Simulation summary

DFT (r2SCAN) run on Mn3Co8Si5 [#221], (110) surface plane finished: surface energy = 2.22 J/m2
r2SCAN+rVV10 run on TaNi5TeSe [Cmmm], (010) surface, no spin finished: work function = 4.46 eV